DFT results

1. (0001)-oriented NiCoMnMo4B7N7SeS7Cl6 surface in P3, No. 143: r²SCAN+rVV10 surface energy 0.17 J m⁻²